{"compound": "diamond cubic elemental silicon", "space_group": "Fd-3m", "system": "Sc interstitial, lowest-energy structure taken separately for each charge", "method": "DD-r²SCAN", "remark": "the spin is unsure", "relaxation volume in charge state 0 [Å³]": 11.3, "formation energy sensitivity to equibiaxial tensile strain in the (001) plane for the defect with charge 0, ∂E_form/∂ε [meV/%]": -88, "slope of defect formation energy vs. axial tensile strain, uniaxial stress in the [110] direction, q = 0 [meV/%]": -41}
{"compound": "θ-Al2O3", "space_group": "C2/m", "system": "Si on Al's site next to interstitial H, in its lowest form at each charge", "method": "r²SCAN", "remark": "not checked against measurements", "relaxation volume in charge state 0 [Å³]": 1.3, "formation energy sensitivity to equibiaxial tensile strain in the (001) plane for the defect with charge 0, ∂E_form/∂ε [meV/%]": 13, "slope of defect formation energy vs. axial tensile strain, uniaxial stress in the [100] direction, q = 0 [meV/%]": -47}
{"compound": "hexagonal lanthanum(III) oxide", "space_group": "P-3m1", "system": "Co-on-La substitution, lowest-energy structure taken separately for each charge", "method": "DD-r²SCAN", "remark": "not checked against measurements", "relaxation volume in charge state 0 [Å³]": -3.5}
{"compound": "disilicon dinitride oxide (Si₂N₂O)", "space_group": "Cmc2₁", "system": "F-on-O substitution, lowest-energy structure taken separately for each charge", "method": "DD-r²SCAN", "remark": "not checked against measurements", "relaxation volume in charge state -1 with the Fermi level at the valence band maximum [Å³]": -3.5, "relaxation volume ΔV_rel of the -1 charge state, Fermi energy at the conduction band edge [Å³]": -13.6, "gradient of formation energy against tensile biaxial strain, (001) plane, charge -1, p-type limit (EF at VBM) [meV/%]": 125, "rate of change of formation energy with axial tensile strain, stress applied along [100] only, charge -1, electron chemical potential at the valence band maximum [meV/%]": 85}
{"compound": "dicopper oxide (Cu₂O)", "space_group": "Pn-3m", "system": "H interstitial adjacent to a vacant Cu site, lowest-energy structure taken separately for each charge", "method": "DD-r²SCAN", "remark": "not checked against measurements", "relaxation volume in charge state 0 [Å³]": -14.6, "formation energy sensitivity to equibiaxial tensile strain in the (001) plane for the defect with charge 0, ∂E_form/∂ε [meV/%]": 29, "strain derivative of the defect formation energy for uniaxial stress along [110] (tensile strain positive), charge state 0, minimum over defect orientations [meV/%]": -1, "maximum ∂E_form/∂ε over orientations, uniaxial tension along [110] with lateral relaxation, charge state 0 [meV/%]": 18}
{"compound": "wurtzite AlN", "space_group": "P63mc", "system": "B on Al's site next to Li on Al's site, in its lowest form at each charge", "method": "DD-r²SCAN", "remark": "not checked against measurements", "relaxation volume in charge state -1 with the Fermi level at the valence band maximum [Å³]": -5.7, "relaxation volume ΔV_rel of the -1 charge state, Fermi energy at the conduction band edge [Å³]": -12.8, "gradient of formation energy against tensile biaxial strain, (001) plane, charge -1, p-type limit (EF at VBM) [meV/%]": -6, "strain derivative of the defect formation energy for uniaxial stress along [100] (tensile strain positive), charge state -1, EF at the VBM, minimum over defect orientations [meV/%]": -25, "upper limit over orientations of the formation energy vs. tensile strain slope, uniaxial stress along [100], charge -1, Fermi energy at the valence band edge [meV/%]": 15}
{"compound": "cubic Sc2O3", "space_group": "Ia-3", "system": "vacancy of O, in its lowest form at each charge", "method": "DD-r²SCAN", "remark": "not checked against measurements", "relaxation volume in charge state 0 [Å³]": 0.1, "lower bound over defect orientations of the formation energy change per unit tensile biaxial strain in the (001) plane, defect charge 0 [meV/%]": -8, "largest (most positive or least negative) strain derivative of the formation energy among defect orientations, (001) biaxial tension, q = 0 [meV/%]": 8, "strain derivative of the defect formation energy for uniaxial stress along [110] (tensile strain positive), charge state 0, minimum over defect orientations [meV/%]": -10, "maximum ∂E_form/∂ε over orientations, uniaxial tension along [110] with lateral relaxation, charge state 0 [meV/%]": 4}
{"compound": "zinc-blende SiGe", "space_group": "F-43m", "system": "P on Ge's site next to interstitial H, an ordered alloy, in its lowest form at each charge", "method": "DD-r²SCAN", "remark": "not checked against measurements", "relaxation volume in charge state 0 [Å³]": 0.0, "formation energy sensitivity to equibiaxial tensile strain in the (001) plane for the defect with charge 0, ∂E_form/∂ε [meV/%]": 0, "strain derivative of the defect formation energy for uniaxial stress along [110] (tensile strain positive), charge state 0, minimum over defect orientations [meV/%]": -16, "maximum ∂E_form/∂ε over orientations, uniaxial tension along [110] with lateral relaxation, charge state 0 [meV/%]": 16}
{"compound": "cubic Y2O3", "space_group": "Ia-3", "system": "interstitial Ge, in the lowest form on its migration path", "method": "r²SCAN", "remark": "an unsure charge correction; not checked against measurements", "relaxation volume in charge state +4 with the Fermi level at the valence band maximum [Å³]": 22.9, "relaxation volume ΔV_rel of the +4 charge state, Fermi energy at the conduction band edge [Å³]": 40.3}
{"compound": "CaF2-type cobalt disilicide", "system": "vacant Si site adjacent to a B-on-Si substitution, ground-state configuration along the migration path", "method": "GGA-PBEsol", "remark": "a rival form or path lies close; not checked against measurements", "V_rel [Å³]": -13.1}
{"compound": "iridium(IV) oxide (IrO₂)", "space_group": "P4₂/mnm", "system": "H interstitial migration, H in 1-fold O coordination at the rate-determining saddle point for three-dimensional diffusion", "method": "r²SCAN", "remark": "rough, from a coarse k-mesh", "V_rel [Å³]": 4.4}
{"compound": "W5Si3", "space_group": "I4/mcm", "system": "W vacancy, site of multiplicity 16 and symmetry m..", "method": "r²SCAN", "relaxation volume V_rel calculated with a supercell of 128 lattice sites [Å³]": -3.6}
{"compound": "fcc iridium", "space_group": "Fm-3m", "system": "substitutional S", "method": "RPBE", "remark": "the same calculation in PBEsol missed its lab check", "V_rel [Å³]": 2.4, "slope of the defect formation energy versus biaxial strain in the (111) plane (tensile positive) [meV/%]": -76, "rate of change of the formation energy with uniaxial-stress tensile strain along [100], lowest value over orientations [meV/%]": -37, "strain derivative of the defect formation energy for uniaxial stress along [100] (tensile strain positive), maximum over defect orientations [meV/%]": -15}
{"compound": "B2 ruthenium monoaluminide", "space_group": "Pm-3m", "system": "Cd-on-Al substitution", "method": "r²SCAN", "remark": "not checked against measurements", "V_rel [Å³]": 6.2, "slope of the defect formation energy versus biaxial strain in the (001) plane (tensile positive) [meV/%]": -93, "dE_f/dε (uniaxial stress ∥ [100], tensile ε > 0) [meV/%]": -32}
{"compound": "GaAs", "space_group": "F-43m", "system": "Bi on As's site at the intrinsic stacking fault on (111), charge 0", "method": "r²SCAN (VASP)", "relaxation volume far from the fault [Å³]": 15.2}
{"compound": "C54 titanium disilicide", "system": "vacant Si site adjacent to a Ge-on-Si substitution, ground-state configuration along the migration path", "method": "RPBE", "remark": "a rival form or path lies close; not checked against measurements", "V_rel [Å³]": 2.1}
{"compound": "copper (Cu)", "space_group": "Fm-3m", "system": "F interstitial, ground-state configuration along the migration path", "method": "RPBE", "remark": "the same calculation in PBEsol missed its lab check", "V_rel [Å³]": 18.5}
{"compound": "3C-carborundum", "system": "vacant Si site, lowest-energy structure taken separately for each charge", "method": "DD-r²SCAN", "remark": "the spin is unsure; not checked against measurements", "relaxation volume in charge state 0 [Å³]": 3.6, "lower bound over defect orientations of the formation energy change per unit tensile biaxial strain in the (001) plane, defect charge 0 [meV/%]": -96, "largest (most positive or least negative) strain derivative of the formation energy among defect orientations, (001) biaxial tension, q = 0 [meV/%]": -59, "strain derivative of the defect formation energy for uniaxial stress along [110] (tensile strain positive), charge state 0, minimum over defect orientations [meV/%]": -51, "maximum ∂E_form/∂ε over orientations, uniaxial tension along [110] with lateral relaxation, charge state 0 [meV/%]": -31}
{"compound": "molybdenum monophosphide (MoP)", "space_group": "P-6m2", "system": "Mo diffusion via vacancies, self-diffusion", "method": "r²SCAN", "remark": "a structure wasn't relaxed in its final electronic state", "relaxation volume Ω_rel of the lowest-energy state [Å³]": -2.9, "transition-state relaxation volume [Å³]": 4.0}
{"compound": "bixbyite In2O3", "space_group": "Ia-3", "system": "Re on In's site, in its lowest form at each charge", "method": "r²SCAN", "remark": "not checked against measurements", "relaxation volume in charge state +3 with the Fermi level at the valence band maximum [Å³]": 1.9, "relaxation volume ΔV_rel of the +3 charge state, Fermi energy at the conduction band edge [Å³]": 18.1}
{"compound": "c-boron nitride", "system": "Co-on-B substitution, lowest-energy structure taken separately for each charge", "method": "HSE", "remark": "the spin is unsure; not checked against measurements", "relaxation volume in charge state 0 [Å³]": 8.4, "lower bound over defect orientations of the formation energy change per unit tensile biaxial strain in the (001) plane, defect charge 0 [meV/%]": -424, "largest (most positive or least negative) strain derivative of the formation energy among defect orientations, (001) biaxial tension, q = 0 [meV/%]": -286, "strain derivative of the defect formation energy for uniaxial stress along [110] (tensile strain positive), charge state 0, minimum over defect orientations [meV/%]": -214, "maximum ∂E_form/∂ε over orientations, uniaxial tension along [110] with lateral relaxation, charge state 0 [meV/%]": -144}
{"compound": "titanium monoaluminide (TiAl)", "space_group": "P4/mmm", "system": "O interstitial migration, at the energy maximum along the (001) in-plane migration path, 4 Al and 2 Ti around O", "method": "r²SCAN", "remark": "run without spin, though r2SCAN would give the crystal moments; rough, from a coarse k-mesh", "V_rel [Å³]": 5.2}
{"compound": "intermetallic Ru₂Al₃", "space_group": "I4/mmm", "system": "N interstitial migration, at the energy maximum along the (001) in-plane migration path, 3 Al and 1 Ru around N", "method": "r²SCAN", "remark": "rough, from a coarse k-mesh", "V_rel [Å³]": 9.6}
{"compound": "Rh", "space_group": "Fm-3m", "system": "interstitial P, most stable site, P next to 6 Rh", "method": "r²SCAN", "remark": "rough, from a coarse k-mesh", "V_rel [Å³]": 18.9}